Computed values

At the BLYP level, YGe2 (P6/mmm) shows a formation energy from the elements of -0.38 eV per atom.